DFT results

Q: What does PBEsol give for Ca2Ag3Sn [R-3m]?
A: The room-temperature resistivity is 19.2 uOhm cm.

Task: estimate the LDA (VWN) result for FeIrRhGe [F-43m].
Answer: calculated band gap Eg 0.00 eV

Task: estimate the r²SCAN result for Ti2Ru3Ni [R-3m].
Answer: average volume per atom 14.4 Å3/atom

Q: What does mTASK give for Mg2ZnAs2 [P3m1] (-0.75% biaxial strain parallel to (0001))?
A: The calculated band gap Eg is 1.93 eV.

Q: What does optPBE-vdW give for MgScRh [I4mm]?
A: The VRH shear modulus G is 35.26 GPa, the Young's modulus (Voigt–Reuss–Hill average) is 91.03 GPa, the elastic modulus C11 is 131.4 GPa, the elastic modulus C12 is 61.27 GPa, the elastic modulus C13 is 59.91 GPa and the elastic modulus C33 is 70.16 GPa.

Q: What does PBEsol give for Mg3Te2S [Cc] (-0.75% biaxial strain parallel to (001))?
A: The average volume per atom is 29.0 Å3/atom.

Task: estimate the SOGGA result for AuSn2 [R-3m].
Answer: min. optical phonon freq. at Γ (imag. as negative) 102.7 cm-1

Q: What does HISS give for Y2GaTe [R-3m] (on the lattice of La2GaTe)?
A: The DOS within ~0.2 eV of EF is 0.412 states/eV per atom and the average electron speed at the Fermi level is 5.487 10⁵ m/s.

Q: What does SevenNet-l3i5 (machine-learned potential) give for K2CdSnS4 [I-42m] (at a pressure of 3 GPa)?
A: The average volume per atom is 24.0 Å3/atom.

Task: estimate the PBEsol result for AgHgSbO4 [I-4] (remark: without LO-TO splitting).
Answer: highest optical phonon frequency at Γ 653 cm-1

Q: What does OFR2 give for SrCaMgGa [F-43m]?
A: The DOS within ~0.2 eV of EF is 0.547 states/eV per atom and the average electron speed at the Fermi level is 5.613 10⁵ m/s.

Q: What does vdW-DF2 give for MgLu2Zn [P4/mmm]?
A: The DOS within ~0.2 eV of EF is 1.021 states/eV per atom, the average electron speed at the Fermi level is 2.906 10⁵ m/s, the VRH shear modulus G is 23.35 GPa, the Young's modulus (Voigt–Reuss–Hill average) is 60.40 GPa, the elastic modulus C11 is 69.07 GPa and the elastic modulus C12 is 39.07 GPa.

Q: What does PET-OMAD-S (machine-learned potential) give for InAl4P3N2 [R3m]?
A: The VRH shear modulus G is 41.41 GPa, the Young's modulus (Voigt–Reuss–Hill average) is 108.9 GPa, the elastic modulus C11 is 142.8 GPa, the elastic modulus C12 is 64.77 GPa, the elastic modulus C13 is 64.52 GPa and the elastic modulus C33 is 228.6 GPa.

Q: What does HSE06+D3(BJ) give for Pt5S3Se5Te2 [P3m1] (at a pressure of 8 GPa)?
A: The calculated band gap Eg is 0.00 eV.

Task: estimate the LDA result for Hg2SnSiAs4 [I-4].
Answer: average volume per atom 25.4 Å3/atom

Task: estimate the PET-OMAD-S+D3(BJ) (machine-learned potential) result for NaLiIn2Se4 [I-4].
Answer: elastic modulus C44 12.69 GPa, Poisson's ratio (Voigt–Reuss–Hill average) 0.412, aggregate compressional wave velocity VP 3.110 km s⁻¹, transverse sound velocity vt of the polycrystalline aggregate 1.202 km s⁻¹ and θD from the mean sound velocity 135.4 K

Task: estimate the LDA result for Al2PAs [C2/m] (remark: doubtful).
Answer: conduction-band effective mass 0.18 m_0

Q: What does r²SCAN give for ScIrSn [F-43m]?
A: The total EPC strength λ is 1.198 and the mean free path le of conduction electrons at 300 K is 2.159 nm.

Task: estimate the PBEsol result for BaSiF6 [Fm-3m].
Answer: total (electronic + ionic) dielectric constant 4.7

Q: What does TASK give for Cs2SrCdBi2 [P-4m2]?
A: The conduction-band effective mass is 0.19 m_0.

Task: estimate the PBEsol result for Ag3Al [Pm-3m] (keeping the Ag3In lattice).
Answer: total EPC strength λ 0.508 and mean free path le of conduction electrons at 300 K 10.59 nm

Q: What does PET-OMAD-S (machine-learned potential) give for Sr3Zn4 [Immm]?
A: The average volume per atom is 27.7 Å3/atom.

Task: estimate the PET-OMAD-S (machine-learned potential) result for Cd2HgSeTe2 [Imm2].
Answer: min. optical phonon freq. at Γ (imag. as negative) 24.76 cm-1

Q: What does SevenNet-l3i5 (machine-learned potential) give for Cu5Pd [R32]?
A: The min. optical phonon freq. at Γ (imag. as negative) is 94.20 cm-1.

Q: What does AK13 give for SrNi2F6 [P-31m] (remark: doubtful)?
A: The conduction-band effective mass is 8.73 m_0.

Q: What does AM05 give for VCuPd2 [I-4m2]?
A: The average volume per atom is 13.3 Å3/atom.

Q: What does HSE06 give for W2Mo4RuAg [Pmmm]?
A: The DOS within ~0.2 eV of EF is 0.781 states/eV per atom.

Task: estimate the PET-OMAD-S (machine-learned potential) result for 2H-SiC [P63mc].
Answer: min. optical phonon freq. at Γ (imag. as negative) 258.5 cm-1

Q: What does HISS give for ordered Be2Zr0.5Ti0.5 [Immm] (biaxially strained by +1% in the (001) plane, cell otherwise fixed)?
A: The calculated band gap Eg is 0.00 eV.

Q: What does r²SCAN give for Mg2La2Pd [I4/mmm] (keeping the Mg2Sc2Pd lattice)?
A: The average nearest-neighbor distance is 2.890 Å and the average distance from the La site to its 13 nearest neighbors is 3.216 Å.

Q: What does HISS+SOC give for AgInBr4 [I-4] (at a pressure of 3 GPa)?
A: The average volume per atom is 29.2 Å3/atom.

Task: estimate the r²SCAN result for InAl3P2Sb2 [Amm2].
Answer: average volume per atom 25.9 Å3/atom